Simulation summary

Ag3Al2GaS6 in P31m, #157
functional: GGA-PBEsol
ε∞ (isotropic average): 8.860
static refractive index n(0) averaged over directions: 2.977

Sc2ZnO4 spinel
functional: r²SCAN+D3(BJ)
ε∞ (isotropic average): 4.149
static refractive index n(0) averaged over directions: 2.037
linear birefringence (e-ray index minus o-ray index): 0.000

Mg2InPN4 in Pmn21
functional: GGA-PBEsol
ε∞ (isotropic average): 5.061
static refractive index n(0) averaged over directions: 2.250

NaAg3ZrSeS3 in R3m, #160
functional: GAM
ε∞ (isotropic average): 4.543
static refractive index n(0) averaged over directions: 2.131

K2HfH2F4 in Amm2, #38
functional: GGA-PBEsol
ε∞ (isotropic average): 2.870
static refractive index n(0) averaged over directions: 1.694

LaYbSe2S in Cmc21, #36
functional: SOGGA
remark: doubtful
ε∞ (isotropic average): 8.729
static refractive index n(0) averaged over directions: 2.954

MgPbS2 in R-3m, #166
functional: N12
ε∞ (isotropic average): 8.325
static refractive index n(0) averaged over directions: 2.885

CsRbH2BrCl3 in C2, #5
functional: GGA-PBEsol
ε∞ (isotropic average): 2.635
static refractive index n(0) averaged over directions: 1.623

AgZnPS2O2 in C2
functional: GGA-PBEsol
ε∞ (isotropic average): 4.681
static refractive index n(0) averaged over directions: 2.164

zirconium orthogermanate in I41/amd, #141
functional: GGA-PBEsol
ε∞ (isotropic average): 4.519
static refractive index n(0) averaged over directions: 2.126
linear birefringence (e-ray index minus o-ray index): 0.108

Fr3Cu2AgSb2 in C2/m, #12
functional: GGA-PBEsol
remark: doubtful
ε∞ (isotropic average): 8.134
static refractive index n(0) averaged over directions: 2.852

SnPb2TeO4Br2 in Amm2
functional: GGA-PBEsol
ε∞ (isotropic average): 6.637
static refractive index n(0) averaged over directions: 2.576

MgZn6O7 in R3m, #160
functional: r²SCAN+D3(BJ)-ATM
ε∞ (isotropic average): 4.143
static refractive index n(0) averaged over directions: 2.035

Cs2SnCl2I2 in I4/mmm, #139
functional: GGA-PBEsol
remark: doubtful
ε∞ (isotropic average): 4.903
static refractive index n(0) averaged over directions: 2.214

Mg2Al3GaO8 in Cm, #8
functional: r²SCAN
ε∞ (isotropic average): 3.090
static refractive index n(0) averaged over directions: 1.758

vacancy-ordered double perovskite rubidium hexabromostannate(IV)
functional: r²SCAN
ε∞ (isotropic average): 3.210
static refractive index n(0) averaged over directions: 1.792
linear birefringence (e-ray index minus o-ray index): 0.000